According to HISS, near-interface O interstitial in the m-ZrO2(001)/a-SiO2 stack (4.1 Å from interface 1 in a-SiO2, bonded to 2 Si for q = 0 and to 2 Si for q = -2) (remark: one site in one model; includes a wider rearrangement of the stack; the defect moves or rebonds away from this site; not converged with the cell's size; its depth differs with its charge; the same calculation in HSE06 missed its lab check) has a thermodynamic transition level ε(0/-2) referenced to the valence band maximum of monoclinic ZrO2 of 3.40 eV.